| Compound | Space group | Case | Functional | Result |
|---|---|---|---|---|
| orthorhombic LiCe2HfS5 | Cmc21 | - | r²SCAN | Ce-5d N(E_F) per eV per Ce atom 0.25; Ce-4f N(E_F) per eV per Ce atom 1.27; Hf-5d N(E_F) per eV per Hf atom 0.57; S-3p N(E_F) per eV per S atom 0.034 |
| tetragonal Sr2CuAu4Si3 | P-4m2 | - | r²SCAN | Cu 3d electron count per atom (filled states) 9.8; copper 3d band centre (filled states only, Fermi level at zero) -2.54 eV; Au 5d electron count per atom (filled states) 9.6; gold 5d band centre (filled states only, Fermi level at zero) -5.41 eV; Si 3p electron count per atom (filled states) 3.4; silicon 3p band centre (filled states only, Fermi level at zero) -3.30 eV |
| cubic MnRh2S4 | Fd-3m | - | r²SCAN | incompressibility 104 GPa |
| orthorhombic GdRhPt | Imma | - | r²SCAN | plasma energy 4.00 eV; v_F,rms 3.79 ×10⁵ m/s; interconnect figure of merit ρλ 12.8 ×10⁻¹⁶ Ω m²; smallest principal plasma frequency 3.86 eV; maximum Drude plasma frequency 4.21 eV; figure of merit ρλ along the optimal transport axis 12.3 ×10⁻¹⁶ Ω m² |
| monoclinic InAlCrF6 | C2 | - | r2SCAN+U | mean net atomic charge of In from Bader analysis 0.98 e; mean net atomic charge of Al from Bader analysis 2.63 e; mean net atomic charge of Cr from Bader analysis 1.60 e; mean net atomic charge of F from Bader analysis -0.87 e |
| Tl2HgMnCl6 | C2/m | - | r2SCAN+U+rVV10 | m_h* (∥ b) 0.44 m₀; hole effective mass along [001] 0.54 m₀ |
| NiIrGe2 | Pmc21 | 193Ir Mössbauer spectrum | r²SCAN | isomer shift (IS) at the Ir site relative to Ir metal -0.56 mm/s |
| hexagonal BaBr2 | - | - | r2SCAN+rVV10 | m_e* in the ab plane 0.61 m₀; electron mass parallel to the c-axis 0.50 m₀ |
| orthorhombic Cu2O3 | Cmmm | - | r²SCAN | DOS at E_F 0.22 per eV per atom |
| Ca2NiCoN2 | Pmmm | - | r2SCAN shifted to the HSE06 gap | n_a(589 nm) 3.99; n (E ∥ b, λ = 589 nm) 1.07; refractive index for 589 nm light polarised parallel to the c-axis 2.64 |
| orthorhombic AmBS3 | Pna21 | - | r²SCAN | magnetization 0.69 T; degree of spin polarisation at the Fermi energy 100 % |
| Lu3Os4Si13 | Pm-3n | - | r²SCAN | reflectance at 450 nm 46 %; reflectance at 550 nm 48 %; reflectance at 633 nm 48 %; reflectance at 650 nm 47 % |
| monoclinic C16H14IN5 | P21 | - | r2SCAN+rVV10 | distance to the convex hull 271 meV/atom; E_coh 4.99 eV per atom; ρ_calc 1.76 g/cm³; energy of formation including the spin-orbit interaction 0.050 eV per atom |
| triclinic V6F13 | P-1 | - | r2SCAN+U | density of states effective mass for electrons 14 m₀; effective density of states in the conduction band at 300 K 1.3e+21 cm^-3; gap to the next-higher conduction band in the same spin channel 0.00 eV; energy separation to the opposite-spin conduction band minimum 2.85 eV; effective mass of holes 9.3 m₀; valence-band density-of-states effective mass 9.6 m₀ |
| tetragonal RbPdPSe4 | I4/mcm | - | r2SCAN+rVV10 | selenium electric field gradient (V_zz) 39.4 ×10²¹ V/m²; η_Q(Se) 0.82 |
| Mo2IrPd | Pmm2 | - | r²SCAN | formation energy from the elements -0.2 eV per atom |